interstitial H defect in the near-interface region of a SiO2/4H-SiC(1-100) stack, 5.6 Å from interface 2 in a-SiO2, bonded to 1 O for q = +1 and to 1 O for q = -1; HSE06 (remark: one site in one model; shallow levels aren't counted; includes a wider rearrangement of the stack; its rebonding leaves an atom further out short of a bond; involves a charge that breaks a bond of the interface's own; the H stays a proton, with its electrons on the stack's own atoms; its depth differs with its charge); stable charge state in the p-type limit (EF at the top of the 4H-SiC valence band) 1 e; stable charge state at the CBM of 4H-SiC -1 e